With rev-vdW-DF2//r2SCAN+rVV10, we obtain for the reaction ZnCl* + F* + HCl(g) → ZnCl2* + HF(g) at the added Zn atom (originally bonded to 5 F) on ZnF2(110) with a single extra ZnF2 formula unit (surface unit cell of 1.65 nm²) (remark: not checked against measurements) an energy of reaction for ligand uptake of -0.34 eV.
Calculations on the reaction Hf* + TMEDA(g) → Hf(TMEDA)* (TMEDA = tetramethylethylenediamine) at a top Hf atom (originally bonded to 6 F) on amorphous-state HfF4 (surface unit cell of 1.39 nm²) with ωB97M-V//r2SCAN+rVV10 (remark: not checked against measurements; one site of one small amorphous model) yield an energy of reaction for ligand uptake of -2.46 eV.
With HSE06-D3(BJ)//r2SCAN+rVV10, we obtain for the reaction Si* + F* + HCOOH(g) → Si(HCOO)* + HF(g) at a top Si atom (originally bonded to 3 O and 1 F) on amorphous SiO2 with 4.1×10¹⁴ F atoms/cm² (surface unit cell of 1.45 nm²) (remark: not checked against measurements; a state may be metastable; one patch of a glass that a learned potential made) an energy of reaction for ligand uptake of 0.51 eV.
With RPBE//r2SCAN+rVV10, we obtain for the reaction In(C2H5)2* + F* + C2H6(g) → In(C2H5)3* + HF(g) at a top In atom (originally bonded to 6 F) on (01-12) facet of InF3 (surface unit cell of 1.17 nm²) (remark: not checked against measurements; a ligand is more a radical than an anion; a state may be metastable; electrons also move or pair; its electronic state is in doubt) an energy of reaction for ligand uptake of 2.91 eV.
With RPBE//r2SCAN+rVV10, we obtain for the reaction In(CH3COO)* + CH3COOH(g) → In(CH3COO)2* + H* (on O) at a top In atom (originally bonded to 5 O) on In2O3 (bixbyite), (111) surface, no adsorbates (surface unit cell of 1.78 nm²) (remark: not checked against measurements; a state may be metastable) an energy of reaction for ligand uptake of 0.11 eV.
Calculations on the reaction AlCl3(py)* + pyridine(g) → AlCl3(py)2* (py = pyridine) at a top Al atom (originally bonded to 3 O) on uncovered amorphous Al2O3 surface (surface unit cell of 1.11 nm²) with r2SCAN+rVV10 (remark: not checked against measurements; a state may be metastable; crowded by its periodic images; one patch of a glass that a learned potential made) yield an energy of reaction for ligand uptake of -0.67 eV.
With RPBE//r2SCAN+rVV10, we obtain for the reaction Al(NH3)* + NH3(g) → Al(NH3)2* at a top Al atom (originally bonded to 4 F and 2 O) on amorphous-state AlOF (rebuilt surface structure, A_cell = 1.39 nm²) (remark: not checked against measurements; a state may be metastable; one site of one small amorphous model) an energy of reaction for ligand uptake of 0.60 eV.
Calculations on the reaction Sc* + F* + Sn(acac)2(g) → Sc(acac)* + SnF(acac)(g) at a top Sc atom (originally bonded to 5 F) on five-coordinate site of ScF3(100) (surface unit cell of 1.62 nm²) with HSE06-D3(BJ)//r2SCAN+rVV10 (remark: not checked against measurements) yield an energy of reaction for ligand uptake of -1.16 eV.
With RPBE//r2SCAN+rVV10, we obtain for the reaction Ni* + Cl* + Hhfac(g) → Ni(hfac)* + HCl(g) at a top Ni atom (originally bonded to 5 Cl) on (10-14) facet of NiCl2 (surface unit cell of 1.44 nm²) (remark: not checked against measurements) an energy of reaction for ligand uptake of 1.04 eV.
With rev-vdW-DF2//r2SCAN+rVV10, we obtain for the reaction ZnCl2* + NMe3(g) → ZnCl2(NMe3)* at a top Zn atom (originally bonded to 3 O) on unmodified (10-10) surface of B4-type (wurtzite) ZnO (surface unit cell of 1.34 nm²) (remark: not checked against measurements; a state may be metastable) an energy of reaction for ligand uptake of -1.14 eV.
Calculations on the reaction LaI* + F* + SiI4(g) → LaI2* + SiFI3(g) at a top La atom (originally bonded to 9 F) on (0001) facet of LaF3 (surface unit cell of 1.33 nm²) with ωB97M-V//r2SCAN+rVV10 (remark: not checked against measurements) yield an energy of reaction for ligand uptake of -0.78 eV.
Calculations on the reaction HfI* + F* + SiI4(g) → HfI2* + SiFI3(g) at a top Hf atom (originally bonded to 5 F and 1 O) on amorphous HfO2 with 6.7×10¹⁴ F atoms/cm² (surface unit cell of 1.19 nm²) with RPBE//r2SCAN+rVV10 (remark: not checked against measurements; a state may be metastable; one patch of a glass that a learned potential made; the surface is metastable, as it has a lower form) yield an energy of reaction for ligand uptake of 0.03 eV.
With RPBE//r2SCAN+rVV10, we obtain for the reaction Cu* + Cl* + Hhfac(g) → Cu(hfac)* + HCl(g) at a top Cu atom (originally bonded to 4 Cl) on CuCl2(001) (1.67 nm² cell) (remark: not checked against measurements; a lower magnetic state may exist; its electronic state is in doubt) an energy of reaction for ligand uptake of 1.48 eV.
Calculations on the reaction Zr* + NH3(g) → Zr(NH3)* at the added Zr atom (originally bonded to 6 F) on β-ZrF4(100) decorated with a single ZrF4 unit (surface unit cell of 1.54 nm²) with r2SCAN+rVV10 (remark: not checked against measurements) yield an energy of reaction for ligand uptake of -1.62 eV.
With ωB97M-V//r2SCAN+rVV10, we obtain for the reaction Zr(CH3)* + F* + Al(CH3)3(g) → Zr(CH3)2* + AlF(CH3)2(g) at the added Zr atom (originally bonded to 6 F) on β-ZrF4(100) decorated with a single ZrF4 unit (surface unit cell of 1.54 nm²) (remark: not checked against measurements) an energy of reaction for ligand uptake of 0.23 eV.
With RPBE//r2SCAN+rVV10, we obtain for the reaction AlBr* + F* + SiBr4(g) → AlBr2* + SiFBr3(g) at a top Al atom (originally bonded to 5 F) on α-AlF3(01-12) (CN = 5 site) (surface unit cell of 1.92 nm²) (remark: not checked against measurements; a state may be metastable) an energy of reaction for ligand uptake of 0.45 eV.
Calculations on the reaction CuCl2(PMe3)* + PMe3(g) → CuCl2(PMe3)2* at the added Cu atom (originally bonded to 3 Cu) on Cu(111) slab with an adatom (surface unit cell of 1.37 nm²) with rev-vdW-DF2//r2SCAN+rVV10 (remark: not checked against measurements; a ligand lies nearer to the terrace than to the adatom; a state may be metastable) yield an energy of reaction for ligand uptake of -0.69 eV.
With ωB97M-V//r2SCAN+rVV10, we obtain for the reaction Sn(CH3)* + F* + CH4(g) → Sn(CH3)2* + HF(g) at a top Sn atom (originally bonded to 5 O and 1 F) on SnO2(110) (rutile, fluorinated, F coverage 9.3 nm⁻²) (surface unit cell of 1.29 nm²) (remark: not checked against measurements; a state may be metastable; sensitive to the slab's thickness) an energy of reaction for ligand uptake of 3.44 eV.
Calculations on the reaction Zn* + Cl* + CH4(g) → Zn(CH3)* + HCl(g) at a top Zn atom (originally bonded to 4 Cl) on δ-ZnCl2(100) surface (surface unit cell of 1.82 nm²) with HSE06-D3(BJ)//r2SCAN+rVV10 (remark: not checked against measurements; a state may be metastable) yield an energy of reaction for ligand uptake of 2.21 eV.
Calculations on the reaction GaCl* + F* + SiCl4(g) → GaCl2* + SiFCl3(g) at a top Ga atom (originally bonded to 3 F and 2 O) on fluorinated β-Ga2O3(010), with 11.6 F per nm² (1.37 nm² cell) with HSE06-D3(BJ)//r2SCAN+rVV10 (remark: not checked against measurements; a state may be metastable; the surface is metastable, as it has a lower form) yield an energy of reaction for ligand uptake of -0.60 eV.
With RPBE//r2SCAN+rVV10, we obtain for the reaction Co* + Hacac(g) → Co(acac)* + 0.5 H2(g) at the added Co atom (originally bonded to 3 Co) on Co(0001) slab with an adatom (surface unit cell of 1.31 nm²) (remark: not checked against measurements; a state may be metastable) an energy of reaction for ligand uptake of -0.54 eV.
Calculations on the reaction Zr(C2H5)2* + F* + Zn(C2H5)2(g) → Zr(C2H5)3* + ZnF(C2H5)(g) at a top Zr atom (originally bonded to already come out onto the surface, 6.4 Å from its site, and has 6 F) on fluorinated (-111)-oriented slab of monoclinic ZrO2 with 18.0 × 10¹⁴ fluorine atoms per cm² (rebuilt surface structure, A_cell = 1.33 nm²) with rev-vdW-DF2//r2SCAN+rVV10 (remark: not checked against measurements; includes a rearrangement of the surface; the surface has many rebuilt forms, and lower ones may exist; the surface is metastable, as it has a lower form) yield an energy of reaction for ligand uptake of 1.37 eV.
With RPBE//r2SCAN+rVV10, we obtain for the reaction Mg* + Hacnac(g) → Mg(acnac)* + H* (on O) (acnac = 4-iminopent-2-en-2-olate) at a top Mg atom (originally bonded to 5 O) on clean MgO(100) (surface unit cell of 1.41 nm²) (remark: not checked against measurements) an energy of reaction for ligand uptake of 0.16 eV.
Calculations on the reaction Co(hfac)* + Cl* + Hhfac(g) → Co(hfac)2* + HCl(g) at a top Co atom (originally bonded to 5 Cl) on CoCl2(10-14) (1.49 nm² cell) with HSE06-D3(BJ)//r2SCAN+rVV10 (remark: not checked against measurements; crowded by its periodic images) yield an energy of reaction for ligand uptake of 0.32 eV.